We ran PBEsol on intermetallic ZrCu2Be3 (space group P6/mmm) and found that its ρ(300 K) for 8 nm × 8 nm wire is 17.6 μΩ cm.